Simulation summary

When electrons in AlPS4 in I222 is calculated with r²SCAN + SOC, the thermoelectric power at 300 K and a carrier density of 1e+18 cm⁻³ is -516 μV/K, the thermoelectric power at 300 K and a carrier density of 1e+19 cm⁻³ is -320 μV/K, the thermoelectric power at 300 K and a carrier density of 1e+20 cm⁻³ is -140 μV/K and the thermoelectric power at 300 K and a carrier density of 1e+21 cm⁻³ is -37 μV/K.
We ran r²SCAN + SOC on holes in In3AsS3 in Cm (remark: The undoped crystal's own electrons and holes change the coefficient by 10 μV/K or more up to 10¹⁹ per cm³ at 900 K, and the second set's often at heavier doping and lower temperature too. Those values hang on the gap, and on giving electrons and holes the same relaxation time. r2SCAN usually makes a gap too narrow. HSE06 gives these bands a gap of 1.25 eV) and found that its thermoelectric power at 300 K and a carrier density of 1e+18 cm⁻³ is 589 μV/K, its thermoelectric power at 300 K and a carrier density of 1e+19 cm⁻³ is 391 μV/K, its thermoelectric power at 300 K and a carrier density of 1e+20 cm⁻³ is 198 μV/K and its thermoelectric power at 300 K and a carrier density of 1e+21 cm⁻³ is 33 μV/K.